Calculated properties

[DFT-HSE06] HfNi2Ge (space group P63/mmc) (remark: doubtful: it includes the strain energy of another functional's geometry): energy of formation = -0.66 eV per atom
[DFT-r2SCAN] CuPS3 (space group P42/mnm), at 6 GPa: volume = 18.1 Å³ per atom